Computed values

tetragonal (P42/nmc) ZrO2, clamped to the polar phase's (001) plane at 0% biaxial strain, in its own lowest orientation / RPA@r2SCAN on r2SCAN+rVV10 geometries (remark: the same calculation in r2SCAN+rVV10 missed its lab check) / energy relative to the polar o-phase (Pca2_1) film: 35.2 meV per formula unit